DFT results

- Sc3InS6 in R3, Cr on Sc's site, site 3a at 0 0 0.2: DFT-HSE06 (0/−) charge transition level above the VBM 2.00 eV, (0/−) charge transition level below the CBM 0.40 eV
- CaCuN in P4_2/mmc, tetragonal, holmium at the calcium position, in the growth that favours it most: r²SCAN with HSE06 band edges (remark: further charges may be stable) formation energy ΔEf with the Fermi level at the center of the bandgap 0.50 eV
- LaScC in Pmmn, orthorhombic: r²SCAN+rVV10 shortest Sc–C distance 2.32 angstrom, shortest La–C distance 2.54 angstrom
- Sr4Hf1.429Ti1.571O10 in I4/mmm, tetragonal, randomly substituted solid solution: DFT-HSE06 theoretical electronic band gap Eg with SOC included 3.94 eV, theoretical direct gap Eg^dir 4.24 eV, theoretical band-gap bowing 1.31 eV
- CsMnI3 (cesium manganese iodide) in P6_3/mmc, hexagonal, (11-20) surface, terminated by a half layer of CsMnI over 2 I: r²SCAN+U+rVV10 displacement of surface cesium atoms away from the middle of the slab -0.37 angstrom, displacement of surface manganese atoms away from the middle of the slab -0.70 angstrom, displacement of surface iodine atoms away from the middle of the slab 0.80 angstrom
- PrOBr in P4/nmm, Pr vacancy, in the growth that favours it most: r²SCAN+rVV10 with HSE06 band edges formation energy ΔEf with the Fermi level at the center of the bandgap 1.85 eV
- Sc5Ag4Si6 (011) in Immm, orthorhombic, terminated by Ag over Si and, on the other side, terminated by Si over Sc: DFT-r2SCAN γ_avg 1.20 J/m^2, mean direction-averaged surface stress (tensile positive) 1.3 N/m
- Y3InN (111) in Pm-3m, cubic, terminated by Y3In over N: DFT-r2SCAN E_vac − EF 3.63 eV